Simulation summary

Formula & Space group & System & Functional & Remark & Formation energy [eV] \\
\hline
CsTe2O6 & Fd-3m & neutral N interstitial, 36-atom cell, from the pure elements & DFT (PBEsol) & - & 2.5 \\
La6SiP2S3 & C2/m & neutral P-on-S antisite (site 1 of 2), 36-atom cell, from the pure elements & DFT (PBEsol) & doubtful: it relaxed to a cell whose proportions differ from the given one's by over 8% & 1.4 \\